At the r2SCAN+U level, KSnMoF6 in P3 shows a nearest neighbours (Mo–F) of 2.03 Å, a nearest neighbours (Sn–F) of 2.23 Å and a nearest neighbours (K–F) of 2.67 Å.
At the r²SCAN level, tetragonal Eu2 Ge1 Ni4 Si3 in P4mm shows a mean Bader basin volume (Eu) of 17.5 Å³, a mean Bader basin volume (Ni) of 14.1 Å³, a mean Bader basin volume (Ge) of 18.4 Å³ and a mean Bader basin volume (Si) of 16.3 Å³.